{"formula": "InGaZnO₄ in the amorphous phase", "case": "O atom (bonded to 2 In and 1 Zn; 3.85 Å from the defect) at an O vacancy (charge +2; the missing O was bonded to 3 In and 1 Ga; nearest metals In at 2.1 Å, Ga at 2.3 Å, In at 2.5 Å, In at 3.0 Å and Ga at 3.3 Å)", "xc": "LAK on r²SCAN geometries", "remark": "such values missed their lab check; a learned potential made the glass; includes a lasting rearrangement of the glass", "¹⁷O NMR quadrupolar coupling parameter C_Q [MHz]": 4.89}
{"formula": "amorphous In-Zn oxide (In:Zn = 1:3)", "case": "O atom (bonded to 1 In and 3 Zn; 3.23 Å from the defect) at an O vacancy holding two H (charge +2; as one H on metal and a hydroxyl; the missing O was bonded to 2 In and 2 Zn; nearest metals Zn at 1.8 Å, Zn at 2.3 Å, In at 2.5 Å, In at 2.6 Å and Zn at 2.8 Å)", "xc": "HSE06 on r²SCAN geometries", "remark": "such values missed their lab check; a learned potential made the glass", "¹⁷O NMR quadrupolar coupling parameter C_Q [MHz]": -1.93}
{"formula": "In-Ga-Zn oxide (amorphous, 2:1:1 metal atomic ratio)", "case": "O atom (bonded to 3 In and 1 Zn at 1.95 to 2.24 Å), quenched, defect-free, sample ID 6", "xc": "r²SCAN with semicore states", "remark": "such values missed their lab check; a learned potential made the glass", "¹⁷O NMR quadrupolar coupling parameter C_Q [MHz]": -1.83}
{"formula": "amorphous Ga-Zn oxide (Ga:Zn = 1:2)", "case": "O atom (bonded to 4 Zn; 2.89 Å from the defect) at an O vacancy holding two H (charge 0; as two H on metals; the missing O was bonded to 1 Ga and 3 Zn; nearest metals Zn at 1.6 Å, Ga at 1.9 Å, Zn at 1.9 Å, Zn at 3.0 Å and Zn at 3.2 Å)", "xc": "r2SCAN", "remark": "such values missed their lab check; a learned potential made the glass", "¹⁷O NMR quadrupolar coupling parameter C_Q [MHz]": 2.48, "η (EFG)": 0.31}